Ta2Mo9 in P-1, (001) surface, 13.6 Å film; HISS+SOC; work function Φ 3.78 eV
Ta4CoP in P4/mcc; AM05; DOS within ~0.4 eV of EF 0.741 states/eV per atom